Simulation summary

third transition state (TS3) on the pathway in which HF₂⁻ attacks Si(SiH₃)₂(OH)-GeH₃ (a cluster representing SiGe) in water and cleaves its Si–Ge bond, 3 further explicit waters, etchant at 1 mol/L, associative path; at this point: H transfer
functional: ωB97M-V/SMD//B3LYP-D4
IAO atomic charge at the Si centre: 1.10 e
IAO charge on the leaving Ge: -0.10 e

the second intermediate in the aqueous cleavage of the Si-Si bond of SiH3-SiH3 (a cluster model of silicon) by HF2⁻, 3 further explicit waters, etchant at 1 mol/L, associative path; at this point: with the bond broken and a new group on the center
functional: ωB97M-V/SMD//B3LYP-D4
IAO atomic charge at the Si centre: 1.06 e
IAO charge on the leaving Si: -0.28 e
Wiberg index of the Si–F bond just formed: 0.55

second intermediate in the aqueous cleavage of the Si-Si bond of SiH-Si across the dimer of a nine-atom cage cut from Si(100) and capped with H (a cluster model of silicon) by OH⁻, 3 further explicit waters, etchant at 1 mol/L, associative path; at this point: with the bond broken and a new group on the center
functional: ωB97M-V/SMD//B3LYP-D4
IAO atomic charge at the Si centre: 0.67 e
IAO charge on the leaving Si: -0.39 e
Wiberg index of the Si–O bond just formed: 0.72

second intermediate in the aqueous cleavage of the Si-Si bond of Si(SiH3)2(OH)-SiH3 (a cluster model of silicon) by F⁻, no further explicit waters, etchant at 1 mol/L, associative path; at this point: with the bond broken and a new group on the center
functional: ωB97M-V/SMD//B3LYP-D4
IAO atomic charge at the Si centre: 1.10 e
IAO charge on the leaving Si: -0.24 e
Wiberg index of the Si–F bond just formed: 0.58